crystal  space group  case  experiment  functional  remark  result
LuCu2Si2  I4/mmm  -  -  rev-vdW-DF2  -  electronic density of states near the Fermi level (within about 0.2 eV) 0.203 states/eV per atom
RbO3Cl  R3m  -  -  GW (G₀W₀@PBEsol)  -  theoretical direct band gap 8.669 eV
δ′-LiAl3  Pm-3m  -  -  MS2  -  electronic density of states near the Fermi level (within about 0.4 eV) 0.303 states/eV per atom
InBPSb  R3m  +3% biaxial strain in the (0001) plane, other dimensions held  -  vdW-DF-C09  -  reciprocal of the direction-averaged inverse hole effective mass 0.104 m0; E(ε) − E(0) 20.04 meV atom⁻¹; average of the two in-plane principal stresses (tension taken as positive) 4.550 GPa
Sc3AlN4  Imm2  -  -  GGA-PBEsol  doubtful: the cell and its end members may not have kept one structure  energy of mixing ΔE_mix (reference states: AlN and ScN, both in space group P63mc) 100.2 meV atom⁻¹
LuZnSn  F-43m  -  -  PET-OMAD-S (machine-learned potential)  without LO-TO splitting  highest optical phonon frequency at Γ 174 cm^-1
SnSi3  P3m1  -  -  GGA-PBEsol  -  electronic density of states near the Fermi level (within about 0.2 eV) 0.101 states/eV per atom; Voigt–Reuss–Hill shear modulus 40.81 GPa; Young's modulus (Voigt–Reuss–Hill average) 103.3 GPa; elastic constant C11 126.8 GPa; elastic constant C12 54.11 GPa; elastic constant C13 32.44 GPa
zinc-blende indium monophosphide  -  -1.5% uniaxial strain along [001]  unstrained InP (sphalerite, F-43m): band gap 1.35 eV (at Γ)  GW (G₀W₀@LDA)  -  theoretical direct band gap 1.224 eV